Calculated properties

TPSSh run on MgGaAlSe2TeS [P1] finished: calculated band gap Eg = 2.71 eV
MACE-MPA-0 (machine-learned potential) run on monoclinic BaBiO3 [#12], ε_[001] = +3%, uniaxial finished: strain energy = 6.350 meV atom⁻¹, axial stress under uniaxial loading (tensile positive) = 4.046 GPa
hybrid DFT (HSE06) run on Hg2CaGe [Fm-3m] finished: heat of formation = -0.24 eV atom⁻¹
CHGNet 0.3.0 (machine-learned potential) run on CrReO6 [#123] finished: arithmetic mean of the Voigt and Reuss shear moduli = 80.24 GPa, Young's modulus (Voigt–Reuss–Hill average) = 205.1 GPa, elastic stiffness c11 = 448.3 GPa, elastic stiffness c12 = 43.56 GPa, elastic stiffness c13 = 25.53 GPa, elastic stiffness c33 = 318.8 GPa